Calculated properties

The (10-10) facet of Mg$_{3}$Y$_{3}$IrZn$_{2}$ in P-62m (d$_{slab}$ = 6.2 Å) was studied in optB88-vdW (remark: doubtful: it includes the strain energy of another functional's geometry), where its surface energy per unit area equals 1.15 J/m².
Within r2SCAN, the (10-10) facet of BaCuO$_{2}$ in P3$_{1}$21 (d$_{slab}$ = 16.3 Å) is found to have a surface energy per unit area of 0.73 J/m².
Within PBEsol, the (11-20) surface of GdCuGe in P63/mmc (8.4 Å film) is found to have a surface energy per unit area of 1.62 J/m².
The (100) facet of Hf$_{4}$Ru$_{3}$Ir in I4/mmm (d$_{slab}$ = 4.6 Å) was studied in r2SCAN, where its surface energy per unit area equals 2.12 J/m².
Within HSE06, the (001) facet of CaV$_{2}$O$_{6}$ in C2/c (d$_{slab}$ = 5.6 Å) is found to have a surface energy per unit area of 0.43 J/m².
The (11-20) surface of RbMnVBr6 in P312 (10.0 Å film) was studied in vdW-DF-cx (remark: doubtful: it includes the strain energy of another functional's geometry), where its surface energy per unit area equals 0.28 J/m².
The (10-10) facet of Sc$_{3}$Pt$_{2}$Ag$_{3}$ in P-62m (d$_{slab}$ = 18.8 Å) was studied in rev-vdW-DF2 (remark: doubtful: it includes the strain energy of another functional's geometry), where its surface energy per unit area equals 1.89 J/m².
The (10-11) facet of ilmenite-type ZnTiO$_{3}$ (d$_{slab}$ = 8.4 Å) was studied in HISS (remark: doubtful: it includes the strain energy of another functional's geometry), where its surface energy per unit area equals 1.23 J/m².
Within SevenNet-l3i5 (machine-learned potential), the (001) facet of TaNbGe in Pnma (d$_{slab}$ = 8.4 Å) is found to have a surface energy per unit area of 1.86 J/m².
Within HSE06, the (100) surface of Zr2AuGe2 in P4/mbm (13.6 Å film) (remark: doubtful: it includes the strain energy of another functional's geometry) is found to have a surface energy per unit area of 1.67 J/m².
The (010) facet of Rh$_{2}$CuAl$_{8}$ in C2/m (d$_{slab}$ = 13.6 Å) was studied in HSE06 (remark: doubtful: it includes the strain energy of another functional's geometry), where its surface energy per unit area equals 1.13 J/m².
Within PBEsol+D3(BJ), the (100) facet of KAgSe in P4/nmm (d$_{slab}$ = 4.4 Å) (remark: doubtful: it includes the strain energy of another functional's geometry) is found to have a surface energy per unit area of 0.67 J/m².
The (010) facet of orthorhombic Ti$_{3}$Sn (d$_{slab}$ = 10.4 Å) was studied in PBEsol, where its surface energy per unit area equals 1.75 J/m².
The (10-10) facet of beta-SrCN$_{2}$ in R-3m (d$_{slab}$ = 5.7 Å) was studied in r2SCAN+SOC (remark: doubtful: it includes the strain energy of another functional's geometry), where its surface energy per unit area equals 1.09 J/m².
The (100) facet of LaRh$_{2}$B$_{2}$N in I4/mmm (d$_{slab}$ = 9.7 Å) was studied in r2SCAN, where its surface energy per unit area equals 1.99 J/m².
The (11-20) facet of BaSbAsO$_{6}$ in P312 (d$_{slab}$ = 5.1 Å) was studied in LDA (remark: doubtful: it includes the strain energy of another functional's geometry), where its surface energy per unit area equals 1.03 J/m².